Computed values

| Crystal | System | Functional | Remark | Cl 2p3/2 BE (vs. E_vac of the adsorbate-free surface, one-point calibration to experiment) [eV] |
|---|---|---|---|---|
| bare β-Si3N4(10-10) | Cl atom (bonded to Si, and to Si of the surface) of intact adsorbed SiH2Cl2, coverage 0.76 per nm² | HSE06 ΔSCF on r2SCAN+rVV10 geometries | its lab check passed, but had no case like this; at best metastable, as a reacted form is lower | 206.83 |